DFT results

gallium aluminum arsenide (Ga$_{5}$AlAs$_{6}$) [P31m], neutral Ga on the As site (site 2 of 3), 36-atom host supercell by HSE06 -> calculated max. energy gap near E$_{F}$ 0.730 eV, calculated ε(lowest unoccupied) − ε(highest occupied) 0.000 eV
calcium platinum oxide (Ca$_{6}$PtO$_{8}$) [Fm-3m], neutral Li in an interstitial position, 30-atom host supercell by HSE03 (remark: doubtful) -> calculated max. energy gap near E$_{F}$ 1.651 eV
beryllium silver vanadium oxide (BeAgVO$_{4}$) [I-4], neutral Be on the Ag site, 35-atom host supercell by HSE06 -> calculated max. energy gap near E$_{F}$ 2.692 eV, calculated ε(lowest unoccupied) − ε(highest occupied) 0.070 eV, M$_{tot}$ per cell 1 μ_B, highest spin moment of any atom 0.292 μ_B
BrCl$_{2}$INb [Immm], neutral missing Br atom, 30-atom host supercell by HSE06+D3(BJ) -> calculated max. energy gap near E$_{F}$ 1.279 eV, calculated ε(lowest unoccupied) − ε(highest occupied) 0.000 eV, M$_{tot}$ per cell 1 μ_B, highest spin moment of any atom 0.669 μ_B
tantalum ruthenium nickel silicide (Ta$_{2}$RuNiSi$_{2}$) [R3m] by r²SCAN+rVV10 -> calculated max. energy gap near E$_{F}$ 0.888 eV, calculated ε(lowest unoccupied) − ε(highest occupied) 0.888 eV
magnesium aluminum oxide (MgAl$_{2}$O$_{4}$) [Cmcm], C dopant on an O site (next to 3 Al), 6.25% C-doped by HSE06 -> calculated max. energy gap near E$_{F}$ 2.184 eV, calculated ε(lowest unoccupied) − ε(highest occupied) 1.833 eV, M$_{tot}$ per cell 2 μ_B
barium uranium manganese oxide (Ba$_{2}$UMnO$_{6}$) [Fm-3m] by r²SCAN0 (remark: doubtful) -> calculated max. energy gap near E$_{F}$ 2.700 eV
ScIn2Ga2N5 [R3m], Si substituting for Ga (site 1 of 2), 1 in 6 by PBEsol -> calculated max. energy gap near E$_{F}$ 0.325 eV, calculated ε(lowest unoccupied) − ε(highest occupied) 0.000 eV
O$_{2}$Si [C2/c], vanadium dopant on a Si site (site 1 of 2), 8.33% V-doped by DD-r²SCANH -> calculated max. energy gap near E$_{F}$ 6.713 eV, calculated ε(lowest unoccupied) − ε(highest occupied) 6.713 eV, M$_{tot}$ per cell 1 μ_B, highest spin moment of any atom 0.949 μ_B [lab value: undoped O2Si (phase not stated): band gap = 9.0 eV (indirect)]
LiMnBO3 [P-6], neutral F interstitial, 36-atom cell by r2SCAN (remark: not the ground state; doubtful: the cell isn't fully relaxed) -> calculated max. energy gap near E$_{F}$ 0.922 eV, calculated ε(lowest unoccupied) − ε(highest occupied) 0.323 eV
magnesium gadolinium aluminum sulfide (MgGd$_{3}$AlS$_{7}$) [P6$_{3}$] by PBEsol -> calculated max. energy gap near E$_{F}$ 1.407 eV, calculated ε(lowest unoccupied) − ε(highest occupied) 1.407 eV
ZrSHBr, neutral Br vacancy in a sheet, 48-atom cell by r²SCAN+rVV10 (remark: doubtful) -> calculated max. energy gap near E$_{F}$ 0.769 eV